First-principles data

Crystal, Space group, Method, Result
HfNiRu₅Zn, Amm2, r2SCAN meta-GGA, mean separation ⟨d⟩ between ruthenium and its 12 closest neighbors 2.708 angstrom
CoRuNi₄Cu₆, Cm, DFT (PBEsol), mean separation ⟨d⟩ between ruthenium and its 12 closest neighbors 2.508 angstrom; mean separation ⟨d⟩ between cobalt and its 12 closest neighbors 2.501 angstrom
RuRh₃Co₅, Fmm2, r2SCAN meta-GGA, mean separation ⟨d⟩ between ruthenium and its 12 closest neighbors 2.618 angstrom
W₄Ru₃Ir, Fmm2, r2SCAN meta-GGA, mean separation ⟨d⟩ between ruthenium and its 12 closest neighbors 2.761 angstrom
Ru₂Rh₃Pt₂, C2/m, r2SCAN meta-GGA, mean separation ⟨d⟩ between ruthenium and its 12 closest neighbors 2.700 angstrom
Ru₃Pd₄, C2/m, r2SCAN meta-GGA, mean separation ⟨d⟩ between ruthenium and its 12 closest neighbors 2.702 angstrom